{"compound": "CuGeS4Tl", "space_group": "I-4, no. 82", "system": "keeping the CuInGeS4 lattice", "method": "DFT-r2SCAN", "remark": "without LO-TO splitting", "top optical phonon [cm⁻¹]": 384}
{"compound": "CsF3", "space_group": "R-3m, no. 166", "method": "DFT-PBEsol", "remark": "doubtful", "mean electron mass [electron masses]": 1.78}
{"compound": "InPt2Sc", "space_group": "I-4m2, no. 119", "method": "HISS", "density of states within about 0.2 eV of the Fermi level [states/eV per atom]": 0.229, "mean Fermi velocity [10⁵ m/s]": 9.299}
{"compound": "Ta5VN6", "space_group": "P-6", "method": "DFT-HSE06", "calculated band gap [eV]": 0.00}
{"compound": "MoS4Zr", "space_group": "Pm, no. 6", "method": "rVV10", "volume [Å³ per atom]": 20.3}
{"compound": "CrMn2Ni", "space_group": "P4/mmm, no. 123", "system": "under uniaxial strain of -0.75% in the [100] direction", "method": "PET-OMat-S (machine-learned potential)", "lowest optical phonon at the zone centre (negative if imaginary) [cm⁻¹]": 163.9}
{"compound": "WPd3In2", "space_group": "P4/mmm", "method": "DFT (LDA)", "density of states within about 0.2 eV of the Fermi level [states/eV per atom]": 0.553}
{"compound": "HgTe6Zn5", "space_group": "C222, no. 21", "method": "r2SCANh", "calculated smallest direct gap [eV]": 1.796}
{"compound": "Cd4LaY", "space_group": "F-43m, no. 216", "method": "PET-MAD-S 1.6 (machine-learned potential)", "bulk modulus [GPa]": 58}
{"compound": "K4Li2Na2SeTe3", "space_group": "Fmm2, no. 42", "method": "DFT-PBEsol", "shear modulus (Hill average) [GPa]": 10.71, "Young's modulus (Hill average) [GPa]": 27.27, "highest zone-centre vibration of the computed cell [cm⁻¹]": 282.0, "energy of mixing from K2NaLiTe2 and K2NaLiSe2 in the P-4m2 structure [meV/atom]": 7.219, "Poisson's ratio (Hill average)": 0.273, "longitudinal speed of sound in a polycrystal [km/s]": 3.338}
{"compound": "Mo2RhIr", "space_group": "Pmmm", "method": "DFT-PBEsol", "resistivity at 300 K [μΩ cm]": 7.2}
{"compound": "AuCaSbSr", "space_group": "I-4m2, no. 119", "method": "DFT-PBEsol", "highest zone-centre vibration of the computed cell [cm⁻¹]": 189.3, "energy of mixing from Sr2AuSb and Ca2AuSb in the Fm-3m structure [meV/atom]": 13.45}